At the PET-MAD (a learned potential) level, a Σ5(310) grain boundary in molybdenum with oxygen replacing the host atom at the small-volume site shows a grain boundary segregation energy per defect of -2.58 eV and a volume expansion per unit boundary area of 0.689 Å.

According to r2SCAN (VASP, on a learned potential's structure, cutoff ev: 450, mesh ang: 32), the Cu Σ17(530) GB with interstitial O at site 1 has a grain boundary segregation energy per defect of -1.19 eV.

According to HSE06 (our DFT code, on a learned potential's structure, mesh ang: 24), the Σ5(210) grain boundary of Ir doped interstitially with Si at site 1 has a grain boundary segregation energy per defect of -1.53 eV.

According to r2SCAN, a (112̄1) grain boundary in ruthenium with oxygen occupying interstitial position 3 has a grain boundary segregation energy per defect of -0.87 eV, a grain boundary energy per unit area of 0.36 J m-2, a volume expansion per unit boundary area of 0.446 Å and a GB resistance-area product (RA) of 0.761 fΩ m².

According to PET-MAD (a learned potential, grain ang: 13), the Mo Σ13(134) GB with interstitial O (site 3), substitutional C (expanded site) and one Mo vacancy (compressed site) has a grain boundary segregation energy per defect of -1.39 eV, a grain boundary energy per unit area of 0.77 J m-2 and a volume expansion per unit boundary area of 1.15 Å.